Simulation summary

DFT (r2SCAN) run on hexagonal V4AuAsN2 (P-6m2, No. 187) finished: cell length a = 3.021 Å, c = 12.08 Å, mass per unit volume = 8.762 g cm⁻³, mean NN distance = 2.169 Å, closest atom–atom distance = 1.980 Å
HSE06+D3(BJ) run on trigonal Pt3SeS3Te2 (P3m1, No. 156), neutral point defect Li_i, 36 atoms per supercell finished: density of states N(E) averaged over approximately E_F ± 0.4 eV = 0.252 states/eV per atom
DFT (r2SCAN) run on cubic intermetallic MgHfZn2 (Fm-3m, No. 225) finished: volume per atom = 17.1 Å^3/atom
HISS run on intermetallic YPt2In, thin film exposing the (010) face, ~9 Å thick, indexed on the ordered crystal's axes, outermost In replaced by Al finished: density of states N(E) averaged over approximately E_F ± 0.2 eV = 0.389 states/eV per atom
r2SCAN+rVV10 run on InGaSSe (C2/m), Pb substituting for Ga, 1 in 6 finished: substitution energy E_sub = 0.89 eV
DFT (r2SCAN) run on Au4InSb3 (Cm) finished: calculated band gap E_g = 0.00 eV
SevenNet-0 (machine-learned potential) run on rhombohedral lanthanum palladium boride (La2Pd6B) (R-3m, No. 166), (0001) slab, film 15.4 angstroms in thickness (remark: doubtful) finished: γ_surf = 0.72 J m⁻²
GFN1-xTB (tight binding) run on orthorhombic Si3CGe2 (Imm2, No. 44) finished: density of states N(E) averaged over approximately E_F ± 0.4 eV = 0.077 states/eV per atom
hybrid DFT (HSE06) run on orthorhombic BaSr3Se3Te (Immm, No. 71) finished: volume per atom = 34.2 Å^3/atom
DFT (r2SCAN) run on Sr2PdAl (R3m), (11-20) surface, 4.4 Å film (remark: doubtful) finished: density of states N(E) averaged over approximately E_F ± 0.2 eV = 0.697 states/eV per atom
hybrid DFT (HSE06) run on monoclinic intermetallic La4RuZn2 (C2/m, No. 12) (remark: doubtful: it includes the strain energy of another functional's geometry) finished: heat of formation = -0.29 eV per atom
DFT (PBEsol) run on monoclinic La4AsPSe2 (C2, No. 5) finished: heat of formation = -1.85 eV per atom
hybrid DFT (HSE06) run on NbRu3Ge2 (P4/mmm), neutral Ge-on-Nb antisite, 24-atom cell finished: density of states N(E) averaged over approximately E_F ± 0.4 eV = 0.303 states/eV per atom
DFT (r2SCAN) run on rhombohedral intermetallic Sc2Rh4ZnSn(10-10) slab (R-3m, No. 166), film 3.8 angstroms in thickness finished: density of states N(E) averaged over approximately E_F ± 0.2 eV = 0.425 states/eV per atom
DFT (r2SCAN) run on tetragonal intermetallic MgTaIr2 (P4/mmm, No. 123), neutral point defect Ta_Mg, 32 atoms per supercell finished: average outward breathing displacement of the defect's nearest neighbours = -0.030 Å, maximum host-atom displacement = 0.077 Å
r2SCAN+SOC run on rhombohedral Y8Sb3PTe4 (R-3m, No. 166) finished: density of states N(E) averaged over approximately E_F ± 0.4 eV = 0.389 states/eV per atom
DFT (r2SCAN) run on monoclinic indium gallium aluminum antimonide (InGaAlSb3) (Cm, No. 8), point defect Se_Sb (next to 1 Al, 1 Ga and 2 In), substituted fraction x = 1/18 finished: cell length a = 14.68 Å, cell length b = 4.455 Å, c = 6.300 Å, average distance from the impurity site to the 4 nearest atoms = 2.699 Å, volume change per atom = 0.129 %
hybrid DFT (HSE06) run on L12 TiRh3(111) slab, film 8.8 angstroms in thickness finished: density of states N(E) averaged over approximately E_F ± 0.2 eV = 0.696 states/eV per atom
MS0 run on trigonal cesium tantalum bromide (Cs2TaBr6) (P-3m1, No. 164), (0001) slab, film 18.8 angstroms in thickness finished: density of states N(E) averaged over approximately E_F ± 0.2 eV = 1.238 states/eV per atom
DFT (PBEsol) run on cubic intermetallic TiW7 (Im-3m, No. 229), point defect Zr_Ti, substituted fraction x = 1/4 finished: substitution energy E_sub = 0.78 eV
DFT (r2SCAN) run on CdHg2SeTe2 (I-4m2), V substituting for Cd, 1 in 5 (remark: doubtful) finished: substitution energy E_sub = 0.64 eV
DFT (LDA) run on A15 niobium stannide, point defect Ca_Sn, substituted fraction x = 1/8 finished: density of states N(E) averaged over approximately E_F ± 0.4 eV = 1.137 states/eV per atom
DFT (PBEsol) run on Ni (Fm-3m), Rh substituting for Ni, 1 in 27 finished: cell length a = 3.480 Å, average distance from the impurity site to the 12 nearest atoms = 2.481 Å, volume change per atom = 1.507 %
r2SCAN+SOC run on orthorhombic intermetallic TaPd3(100) slab (Pmmn, No. 59), film 11.3 angstroms in thickness (remark: doubtful: it includes the strain energy of another functional's geometry) finished: γ_surf = 1.91 J m⁻²
HISS+SOC run on monoclinic Sr2ZnPBi(010) slab (P21/m, No. 11), film 8.9 angstroms in thickness finished: ionization energy = 4.23 eV
r2SCAN+D4 run on orthorhombic Zn2GaNO2(100) slab (Cmc21, No. 36), film 4.8 angstroms in thickness finished: conduction band minimum below the vacuum level = 3.49 eV
vdW-DF3-opt1 run on monoclinic Sn2GeSi (Pm, No. 6), point defect Sb_Sn (site 4 of 6), substituted fraction x = 1/12 finished: density of states N(E) averaged over approximately E_F ± 0.4 eV = 0.179 states/eV per atom
hybrid DFT (HSE06) run on orthorhombic Ga2BN2P(100) slab (Imm2, No. 44), film 6.4 angstroms in thickness finished: mean NN distance = 1.720 Å, slab thickness d between the centres of the outermost atoms = 5.756 Å, closest atom–atom distance = 1.437 Å
HSE03 run on 4H hexagonal metallic silver(11-20) slab, film 5.7 angstroms in thickness (remark: doubtful: it includes the strain energy of another functional's geometry) finished: γ_surf = 0.93 J m⁻² [expt.: Ag (Fm-3m): mean surface energy = 1.1 J/m² (solid-vapour, at the melting point)]
DFT (PBEsol) run on monoclinic silver zinc silicide (Ag2ZnSi2) (C2/m, No. 12) finished: calculated band gap E_g = 0.00 eV
DFT (r2SCAN) run on monoclinic tin silicide (Sn2Si5) (C2/m, No. 12) finished: cell length a = 7.061 Å, cell length b = 4.077 Å, c = 23.49 Å
TM run on hexagonal lutetium scandium oxide(11-20) slab (P63/mmc, No. 194), film 5.3 angstroms in thickness (remark: doubtful: it includes the strain energy of another functional's geometry) finished: γ_surf = 1.61 J m⁻²